First-principles data

Within MACE-MPA-0 (machine-learned potential), TiHf2S3Se3 [P3m1] (remark: doubtful: it includes the strain energy of another functional's geometry) is found to have a formation energy of -1.4 eV/atom.
Within RPA@r2SCAN, SiTe [Cmc21] is found to have a formation energy of 0.0 eV/atom.
FePTe [P21/c] was studied in DFT-PBEsol, where its formation energy equals -0.5 eV/atom.
Within MACE-MPA-0 (machine-learned potential), Al2NP [P3m1] is found to have a formation energy of -0.8 eV/atom.
CrAl2 [P6/mmm] was studied in RPA@PBEsol (remark: doubtful: it includes the strain energy of another functional's geometry), where its formation energy equals 0.0 eV/atom.
Within hybrid DFT (HSE06), ZnSnS2 [Pmc21] (remark: doubtful: it includes the strain energy of another functional's geometry) is found to have a formation energy of -0.5 eV/atom.
Within DFT-PBEsol, Sn6SiO8 [F-43m] is found to have a formation energy of -1.6 eV/atom.
intermetallic RhIn2 [Fm-3m] was studied in BEEF-vdW, where its formation energy equals -0.3 eV/atom.
lithium magnesium bromide (Li2MgBr4) [Cmmm] was studied in BLYP (remark: doubtful: it includes the strain energy of another functional's geometry), where its formation energy equals -1.6 eV/atom.
intermetallic Y3Al [Pm-3m] was studied in OFR2, where its formation energy equals -0.2 eV/atom.
Within r2SCAN+rVV10, HfSi2O6 [Cm] (remark: doubtful: it includes the strain energy of another functional's geometry) is found to have a formation energy of -3.1 eV/atom.
Within hybrid DFT (HSE06), Ba3OTe2 [P-3m1] is found to have a formation energy of -2.0 eV/atom.
sodium copper cadmium sulfide (NaCuCdS2) [P3m1] was studied in AM05, where its formation energy equals -0.6 eV/atom.
Within vdW-DF3-opt1, HgCd3Se2Te2 [P3m1] is found to have a formation energy of -0.4 eV/atom.
Within hybrid DFT (HSE06), Ac4N2Se3 [C2/m] (remark: doubtful: it relaxed to a cell whose proportions differ from the given one's by over 8%) is found to have a formation energy of -1.9 eV/atom.
Within hybrid DFT (HSE06), niobium molybdenum telluride (NbMoTe4) [P-6m2] (remark: doubtful: it includes the strain energy of another functional's geometry) is found to have a formation energy of -0.4 eV/atom.